Formula & Symmetry & Case & Theory & Remark & Result & measured \\
\hline
AlNbW2 & P42/mmc & - & HISS & doubtful & D(E) averaged from about 0.2 eV below to about 0.2 eV above EF 0.271 states/eV per atom & - \\
ZrTaAg & P4/nmm & - & HSE & - & cell volume per atom 19.3 A^3/atom & - \\
Ga2LaGe2 & I4/mmm & - & BEEF-vdW & doubtful: it includes the strain energy of another functional's geometry & formation energy from the elements -0.38 eV atom⁻¹ & - \\
Y2SbTe & P4/mmm & - & HSE & - & lowest optical-branch frequency at the BZ center (negative for an imaginary mode) 55.93 cm^-1 & - \\
BeCuAgGeS4 & I-4 & - & GW (G0W0 from r2SCAN) & - & calculated band-gap energy 1.58 eV & - \\
SnPb2SiAs4 & I-4 & - & r²SCAN & without LO-TO splitting & ω_max(Γ) 382 cm^-1 & - \\
α-OsP4 & - & - & PET-OMAD-S (machine-learned potential) & without LO-TO splitting & ω_max(Γ) 504 cm^-1 & - \\
AgZrSi & P-6m2 & - & GGA-PBEsol & - & D(E) averaged from about 0.2 eV below to about 0.2 eV above EF 0.511 states/eV per atom; average electron speed at the Fermi level 2.780 10⁵ m/s; Hill-averaged shear modulus GH 62.83 GPa; isotropic Young's modulus in the Voigt–Reuss–Hill (VRH) scheme 164.2 GPa; C11 237.0 GPa; C12 126.2 GPa & - \\
Mg3RbKGeP4 & P2 & -1.2% [001] uniaxial strain & PET-MAD-S 1.6+D3(BJ) (machine-learned potential) & - & strain energy per atom 0.418 meV atom⁻¹; uniaxial stress σ (positive in tension) -0.453 GPa & - \\
GaAl7C2O8 & Cm & - & DFT-LDA & doubtful: it includes the strain energy of another functional's geometry & Al4CO4–Ga4CO4 mixing energy (Cmc21 endmembers as reference) 1.800 meV atom⁻¹ & - \\
LaBr2 & R3m & - & vdW-DF-cx & - & average electron speed at the Fermi level 1.197 10⁵ m/s & - \\
tetragonal PbTiO3 & P4mm & +2% biaxial strain in the (110) plane & GGA-PBEsol & doubtful & average κL at 300 K 4.351 W/(m·K); mean phonon thermal conductivity κph at 300 K, excluding phonon-isotope scattering 4.359 W/(m·K) & unstrained PbTiO3 (P4mm): thermal conductivity 2 W/(m K) (single crystal) \\
CdMgSe2 & P-4m2 & - & GGA-PBEsol & without LO-TO splitting & ω_max(Γ) 310 cm^-1 & - \\
Pb2CaTeO6 & C2/m & - & r²SCAN & - & lowest optical-branch frequency at the BZ center (negative for an imaginary mode) 12.11 cm^-1 & - \\
TaBi2NaO6 & R3 & - & HSE & - & calculated band-gap energy 4.29 eV & - \\
InK4IBr4 & I4/m & - & GGA-PBEsol & - & orientationally averaged electronic relative permittivity εr,∞ 3.459; static refractive index n(0) averaged over directions 1.860; extraordinary minus ordinary refractive index 0.247 & - \\